| compound | space group | method | intraband plasma frequency [eV] | rms electron group velocity at E_F [×10⁵ m/s] | λ × ρ_0 [×10⁻¹⁶ Ω m²] | lowest plasma frequency ω_p [eV] | largest intraband plasma frequency [eV] | resistivity–mean free path product along the best axis [×10⁻¹⁶ Ω m²] |
|---|---|---|---|---|---|---|---|---|
| Ca-Zn-In compound Ca₂ZnIn₃ | Pmm2 | r²SCAN | 5.30 | 8.45 | 15.7 | 3.86 | 7.28 | 9.03 |
| Ba-Y-Pt compound BaYPt | P4/nmm | r²SCAN | 3.11 | 3.21 | 17.2 | 3.01 | 3.31 | 14.9 |